fergusonite YNbO4 [C2/c], neutral Y-on-Nb antisite, 24-atom cell; PBE0@PBE; theoretical largest eigenvalue gap in the neighborhood of the Fermi level 3.589 eV; theoretical energy gap between occupied and unoccupied states 2.336 eV; cell spin magnetic moment 2 μ_B; maximum spin magnetic moment on a single atom 0.318 μ_B [experimental value: undoped YNbO4 (C2/c): optical gap = 4.3 eV (luminescence excitation spectrum)]
AlGa3P2As2 [Pm]; vdW-DF; formation energy per atom -0.46 eV/atom